Calculated properties

hexagonal GaN, substitutional mercury impurity at the gallium site, charge 0, spin 1/2, about Cs symmetry, nucleus: Ga with 4 N at 1.94 to 1.95 Å, 3.51 Å from the atom with the most spin / r2SCAN on HSE06 geometries (remark: the isotropic part lacks core polarization; in a test radical the isotropic part was over 25% off the all-electron value) / ⁶⁹Ga isotropic hyperfine coupling: -15.1 MHz / ⁶⁹Ga anisotropic hyperfine parameter b (A∥ = a + 2b): 0.44 MHz